First-principles data

With DD-RSH-CAM, we obtain for a barium self-interstitial (Ba_i) in BaHfF6 (Cmme, no. 67) (remark: further charges may be stable) a (1+/2+) level relative to the valence band maximum of 10.48 eV, a (1+/2+) level's depth below the conduction band minimum of 2.78 eV, a (0/1+) level relative to the valence band maximum of 11.07 eV and a (0/1+) level's depth below the conduction band minimum of 2.19 eV. With r²SCAN with HSE06 band edges, we obtain for magnesium substituting for scandium (Mg_Sc) in Sr2ScTaO6 (P21/c, no. 14) (remark: further charges may be stable) a ZPL (e⁻ capture at q = 0) of 4.25 eV, a relaxation energy for electron capture in charge state 0 of 1.27 eV, an average phonon energy for electron capture in charge state 0 of 53 meV, a Huang–Rhys factor S (lower bound, electron capture, q = 0) of 24.1, a classical CC-diagram barrier to nonradiative electron trapping by a defect of charge 0 of 1.76 eV and a PL peak position for radiative electron capture by the 0 charge state of 2.98 eV. With r²SCAN+rVV10, we obtain for a (11-1) slab of CsHg5Cl11 (C2/m, no. 12) (terminated by half a layer of CsCl2, with Cl beneath) a vertical relaxation of surface chlorine (negative towards the centre of the slab) of -0.02 Å and a vertical relaxation of surface cesium (negative towards the centre of the slab) of 0.02 Å. Calculations on a substitutionally disordered alloy of Zn0.364Mg0.636Te (P63mc, no. 186) with r²SCAN+rVV10 yield a mean atomic volume of 31.4 Å3/atom. Calculations on an indium vacancy defect (Vac_In) in In8As7P (F-43m, no. 216) (16e (0.13, 0.13, 0.13)) with HSE06 hybrid DFT yield a (0/1+) level relative to the valence band maximum of 0.53 eV and a (0/1+) level's depth below the conduction band minimum of 0.00 eV. Calculations on cobalt substituting for copper (Co_Cu) in CuGa2AsS2 (I-4m2, no. 119) (defect formation energy minimized over growth conditions) with r²SCAN with HSE06 band edges (remark: further charges may be stable) yield a defect formation energy of the +1 charge state for EF at the valence band edge of -0.68 eV and a defect formation energy of the 0 charge state for EF at the valence band edge of 0.17 eV. With r2SCAN meta-GGA, we obtain for a neutral Ga vacancy in FeCo4Ga3 (P4/mmm) (site 1b at 0 0 0.5, Ga-rich) (remark: ends as Co on Ga's site beside a vacancy of Co) an unrelaxed E_form of 2.55 eV and a Δμ_tot of 2.7 μ_B. With HSE06 hybrid DFT, we obtain for a (010) slab of Nd2Co(SO4)2(TeO3)2 (P-1, no. 2) (O-terminated, with O and O beneath, from the bulk band edges) (remark: 4f levels left out) a VBM depth below vacuum of 7.33 eV. With r2SCAN meta-GGA, we obtain for a neutral oxygen vacancy defect (Vac_O) in TaO2 (I41/a, no. 88) (Wyckoff site 16f, x = 0.1, y = 0.4, z = 0.01, O-rich chemical potential) a defect formation enthalpy ΔHf of 6.16 eV. With r2SCAN meta-GGA, we obtain for a (0001) slab of InRu2O6 (P-3m1, no. 164) (In-terminated, with 3 O beneath) a mean in-plane tensile surface stress of 0.0 N/m. Calculations on interstitial O in DyMoO4Cl (C2/m) (in the growth that favours it most) with r²SCAN with HSE06 band edges yield a defect formation energy of the +2 charge state for EF at the valence band edge of 1.67 eV, a defect formation energy of the +1 charge state for EF at the valence band edge of 2.21 eV, a defect formation energy of the 0 charge state for EF at the valence band edge of 3.12 eV, a defect formation energy of the -1 charge state for EF at the valence band edge of 5.50 eV and a defect formation energy of the -2 charge state for EF at the valence band edge of 6.94 eV. Calculations on a neutral barium vacancy defect (Vac_Ba) in Ba2GaGeN (P21/m, no. 11) (2e site (0.2, 0.25, 0.96), under Ba-rich conditions) with r²SCAN+rVV10 yield a defect formation enthalpy ΔHf of 3.76 eV.